First-principles data

Calculations on ZnSb2 (P41212) (temperature: 600, bands: hse06, doping: 19) with Boltzmann transport at a constant relaxation time (r2SCAN's bands fitted to HSE06's, with spin-orbit coupling) yield an n-type Seebeck coefficient S (10¹⁹ cm⁻³, 600 K, CRTA) of -451 μV/K, a transport effective mass at an electron density of 10¹⁹ cm⁻³ and 600 K of 0.65 mₑ, a Fermi surface complexity factor at an electron concentration of 10¹⁹ cm⁻³ and 600 K of 4.1, a doping-optimized n-type power factor at 600 K for a 10 fs scattering time of 33.3 μW/(cm K²), a peak thermoelectric power factor (PF) for electrons along the most favorable axis at 600 K with a constant relaxation time of 10 fs of 44.5 μW/(cm K²) and a best-to-worst-axis S²σ ratio at 600 K, at the electron concentration that maximises the best-axis S²σ of 4.0.
With Boltzmann transport at a constant relaxation time (r2SCAN's bands fitted to HSE06's, with spin-orbit coupling), we obtain for AuGa2LiTe4 (I-42m) (temperature: 600, bands: hse06, doping: 19) an n-type Seebeck coefficient S (10¹⁹ cm⁻³, 600 K, CRTA) of -279 μV/K, a transport effective mass at an electron density of 10¹⁹ cm⁻³ and 600 K of 0.22 mₑ, a Fermi surface complexity factor at an electron concentration of 10¹⁹ cm⁻³ and 600 K of 2.7, a doping-optimized n-type power factor at 600 K for a 10 fs scattering time of 15.5 μW/(cm K²), a peak thermoelectric power factor (PF) for electrons along the most favorable axis at 600 K with a constant relaxation time of 10 fs of 17.1 μW/(cm K²) and a best-to-worst-axis S²σ ratio at 600 K, at the electron concentration that maximises the best-axis S²σ of 1.4.
Calculations on Re5TaTe8 (P1) (temperature: 600, bands: hse06, doping: 19) with Boltzmann transport at a constant relaxation time (r2SCAN's bands fitted to HSE06's, without spin-orbit coupling) yield an n-type Seebeck coefficient S (10¹⁹ cm⁻³, 600 K, CRTA) of -464 μV/K, a transport effective mass at an electron density of 10¹⁹ cm⁻³ and 600 K of 1.26 mₑ, a Fermi surface complexity factor at an electron concentration of 10¹⁹ cm⁻³ and 600 K of 1.8, a doping-optimized n-type power factor at 600 K for a 10 fs scattering time of 18.9 μW/(cm K²), a peak thermoelectric power factor (PF) for electrons along the most favorable axis at 600 K with a constant relaxation time of 10 fs of 25.0 μW/(cm K²) and a best-to-worst-axis S²σ ratio at 600 K, at the electron concentration that maximises the best-axis S²σ of 2.5.
Calculations on BaSe2 (C2/c) (temperature: 600, bands: hse06, doping: 19) with Boltzmann transport at a constant relaxation time (r2SCAN's bands fitted to HSE06's, with spin-orbit coupling) yield an n-type Seebeck coefficient S (10¹⁹ cm⁻³, 600 K, CRTA) of -507 μV/K, a transport effective mass at an electron density of 10¹⁹ cm⁻³ and 600 K of 0.30 mₑ, a Fermi surface complexity factor at an electron concentration of 10¹⁹ cm⁻³ and 600 K of 25.6, a doping-optimized n-type power factor at 600 K for a 10 fs scattering time of 140.1 μW/(cm K²), a peak thermoelectric power factor (PF) for electrons along the most favorable axis at 600 K with a constant relaxation time of 10 fs of 337.0 μW/(cm K²) and a best-to-worst-axis S²σ ratio at 600 K, at the electron concentration that maximises the best-axis S²σ of 293.9.